DFT results

tetragonal (P42/nmc) HfO2:La with La at a cation-site fraction of 6.25% and compensating V_O at an O-site fraction of 1.56%, film constrained in plane to the (111) net of the polar phase, biaxially strained by 0%, own lowest-energy orientation, alloy modeled by one Hf30La2O63 SQS
functional: r²SCAN+rVV10
remark: not checked against measurements; the tetragonal cell is distorted, and is tetragonal only on average
mean electronic dielectric constant: 4.71

bare monoclinic HfO2(001), ordered monolayer of the phosphonic acid C10H6F17O3P (R-PO(OH)2 → RPO3H* + H*, R = 1H,1H,2H,2H-perfluorodecyl, H* on a surface anion), 1.9 molecules per nm², 1 per cell
functional: rev-vdW-DF2
remark: this kind of calculation missed its lab check; such tilts were far too large; protons moved, so the layer isn't quite the equation's product; includes a rearrangement of the surface; the reference surface relaxed to a lower form
chain tilt angle from the surface normal: 62 degrees

surface reaction MoO2F2* + H* ⟶ MoO2F* + HF* on the Mo(110) slab
functional: rev-vdW-DF2
remark: this method missed its lab check; only an estimate, as no saddle converged
activation barrier from reactants adsorbed at infinite separation: 1.94 eV

hydroxylated monoclinic ZrO2(-111), with 4.5 bridging OH per nm², N atom (bonded to 2 H and C, and to Zr of the surface; donating an H bond to O) of intact adsorbed aniline, coverage 0.75 per nm²
functional: r²SCAN on r²SCAN+rVV10 geometries
remark: a bond of the surface opens
N Bader charge (ground state): -1.34 e
Bader charge on N in the core-hole state, including the charge of the hole: -1.30 e
adsorbate's uptake of Bader electrons in response to core ionisation (overstates the charge transfer): 0.19

the aqueous cleavage of the Si-H bond of Si(SiH3)(NH2)(OH)-H (a cluster model of silicon with nitrogen) by water, 3 further explicit waters, in pure water, associative path
functional: LC-ωPBE-D3(BJ)/SMD//B3LYP-D4
remark: this method missed its lab check; the change with temperature is unreliable; probably overstates the barrier, as another protonated group would leave first
log10 of the Eyring rate constant per bond (s⁻¹) in pure water at 80 °C: 0.1
log10 of the Eyring rate constant per bond (s⁻¹) in pure water at 160 °C: 0.9

Mo2N (I41/amd), randomly placed Al atoms on Mo sites, 3.1 per 100 lattice sites, or 5% of the Mo sites
functional: GGA-PBEsol
remark: the perfect host distorts too; even the perfect host changes shape in PBEsol, so it may not keep this structure
typical nearest-neighbor distance d(Al–Al): 4.19 Å
typical separation of Al from its nearest N neighbour: 2.00 Å
typical separation of Al from its nearest Mo neighbour: 2.75 Å
typical nearest-neighbor distance d(N–N): 2.81 Å
typical separation of N from its nearest Mo neighbour: 2.08 Å
typical nearest-neighbor distance d(Mo–Mo): 2.73 Å

F_O defect in a-In-Zn-O (In/Zn = 1/1), O site originally coordinated by Zn (1.93 Å) and three In (2.11, 2.13, 2.62 Å), EF at the CBM, referenced to ½F2 and ½O2
functional: HSE06 (relaxed in HSE06)
remark: a learned potential made the glass; not checked against measurements; one site in one model
E_f (q = +1): -1.11 eV
E_f (q = -1): 1.70 eV

gas-phase dissociative electron attachment e⁻ + Ru(MeCp)(NH2) → Ru(MeCp) + NH2⁻
functional: B2GP-PLYP-D3(BJ)//ωB97X-D3(BJ)
remark: not checked against measurements
Eth (thermochemical, 0 K): 3.42 eV